DFT results

We ran r2SCAN+SOC on Mo2BSi in P63/mmc and found that its formation energy from the elements is -0.32 eV/atom.
When stannite Cu2HgSiTe4 in I-42m, #121 is calculated with r2SCAN+D4, the formation energy from the elements is -0.14 eV/atom.
When CaGeIn4Se8 in R3m, #160 is calculated with r2SCAN meta-GGA, the formation energy from the elements is -0.77 eV/atom.
When CrIrTe in Cmcm, #63 is calculated with DFT-LDA (remark: doubtful: it includes the strain energy of another functional's geometry), the formation energy from the elements is -0.22 eV/atom.
When TiWZn4 in P4/mmm, #123 is calculated with MACE-MPA-0 (machine-learned potential) (remark: doubtful: it relaxed to a cell whose proportions differ from the given one's by over 8%), the formation energy from the elements is 0.02 eV/atom.
We ran PET-OMAD-S (machine-learned potential) on Be4GeSn in R-3m and found that its formation energy from the elements is 0.38 eV/atom.
When Mo4ZrN4 in I4/m, #87 is calculated with HSE06 hybrid DFT, the formation energy from the elements is -0.47 eV/atom.
When RbTlTe in R3m, #160 is calculated with vdW-DF-C09, the formation energy from the elements is -0.68 eV/atom.
When Li3Co4Ni2Ge3 in Imm2, #44 is calculated with DFT (PBEsol), the formation energy from the elements is -0.31 eV/atom.
We ran HSE06 hybrid DFT on Tl2ZnGeS4 in I-42m and found that its formation energy from the elements is -0.54 eV/atom.
We ran DFT-LDA on NaScMnCl6 in P312 (remark: doubtful: it includes the strain energy of another functional's geometry) and found that its formation energy from the elements is -1.92 eV/atom.
We ran DFT-LDA on CuAgHgSiSeTe3 in P1, #1 (remark: doubtful: it includes the strain energy of another functional's geometry) and found that its formation energy from the elements is -0.10 eV/atom.
When Sc2S3 (Fddd) is measured, the formation enthalpy is -1171.5 kJ/mol (298 K). We ran r2SCAN meta-GGA on Sc2S3 in R-3, #148 and found that its formation energy from the elements is -2.21 eV/atom.
When SrRh3Ga2 in P6/mmm, #191 is calculated with HSE06 hybrid DFT, the formation energy from the elements is -0.80 eV/atom.
When MgInAlSe4 in I-4, #82 is calculated with r2SCAN+D3(BJ) (remark: doubtful: it includes the strain energy of another functional's geometry), the formation energy from the elements is -1.04 eV/atom.
When ScTi3N4 in Cmmm, #65 is calculated with PET-OMat-S (machine-learned potential), the formation energy from the elements is -1.83 eV/atom.